Calculated properties

Cu3AgCd2Ge2S4Se4 in C2; SCAN0; calculated band-gap energy 2.0 eV
PdNb2Te6 in C2/m, 2D sheet, 2 layers thick; optB88-vdW; calculated band-gap energy 0.0 eV
TiHg in P4/mmm; PBEsol; calculated band-gap energy 0.0 eV
MgCd2S2Te in P3m1, (11-20)-oriented surface, 6.4 Å slab; HSE06; calculated band-gap energy 2.6 eV
Sc3Se in Cmcm; HISS+SOC; calculated band-gap energy 0.0 eV
Ca6PdAu5 in Cmmm, (010) surface, 22.6 Å film; HSE06; calculated band-gap energy 0.0 eV
Pd6Au2Ag in C2/m, (001)-oriented surface, 7.9 Å slab; HSE12s; calculated band-gap energy 0.0 eV
ordered Cd0.8Hg0.2S0.4Se0.6 in Cm; PBEsol; calculated band-gap energy 0.3 eV
Nb8Ni in I4/mmm, (100)-oriented surface, 14.3 Å slab; HISS; calculated band-gap energy 0.0 eV
TiTaGe in I4/mmm, (001)-oriented surface, 21.2 Å slab; HSE06; calculated band-gap energy 0.0 eV
NiAuAgIn2 in P3m1, (11-20) surface, 8.8 Å film; MS1; calculated band-gap energy 0.0 eV
Zr5NiPt2 in P-4m2; HSE06; calculated band-gap energy 0.0 eV
Ti2TaWCo8Ni4 in Fmm2; r2SCAN; calculated band-gap energy 0.0 eV
La4RuAu in C2/c, (100)-oriented surface, 8.3 Å slab; HSE06; calculated band-gap energy 0.0 eV
Ta2WTiC4, (100) thin film, about 9 Å thick, with zirconium in place of the outermost titanium; HSE06; calculated band-gap energy 0.0 eV
MgY2F8 in C2/m, (001) surface, 8.6 Å film; HSE06; calculated band-gap energy 8.5 eV